Simulation summary

Formula, Case, Method, Remark, ¹⁷O NMR quadrupolar coupling parameter C_Q [MHz]
amorphous phase of InGaZnO4 (3 K/ps quench), "O atom (bonded to 2 In and 2 Ga at 1.91 to 2.43 Å), melt-quench model no. 4, without defects", LAK on r²SCAN geometries, "such values missed their lab check; a learned potential made the glass; the sign means little, as η is near 1", 2.58